DFT results

According to PBEsol on HSE06 geometries, Sc on Hf's site in HfO2 (Pca21) (charge +1, spin 1, about C1 symmetry, nucleus: O with 1 Sc at 2.15 Å and 2 Hf at 2.23 to 2.25 Å, with the most spin, mean of 2 alike) (remark: a lower, rearranged state exists; the electron may be partly the host's own) has a ¹⁷O A_iso of -11.1 MHz, a uniaxial hyperfine constant b of the oxygen-17 nucleus (A∥ = a + 2b) of -39.7 MHz, a ¹⁷O C_Q of -8.00 MHz and an atomic spin population (Voronoi partitioning) of 0.554 electrons.
At the DD-PBE0 on HSE06 geometries level, the oxygen self-interstitial next to niobium replacing zirconium in m-zirconium oxide (charge -2, spin 1/2, about C1 symmetry, nucleus: O with 1 Nb at 2.04 Å, 3 Zr at 2.14 to 2.85 Å and 1 O at 2.32 Å, 2.04 Å from the atom with the most spin) shows a ¹⁷O A_iso of 0.82 MHz, a uniaxial hyperfine constant b of the oxygen-17 nucleus (A∥ = a + 2b) of -4.12 MHz, a ¹⁷O C_Q of -1.98 MHz and an atomic spin population (Voronoi partitioning) of 0.024 electrons.